Simulation summary

Compound  Symmetry  System  Functional  Shortest Mg–O separation, defect charge +1 [Å]  Mg off-site displacement, q = +1 [Å]
Aurivillius-phase SrBi2Ta2O9  Cmc2_1, No. 36  Mg_Bi  r²SCAN  1.98  0.48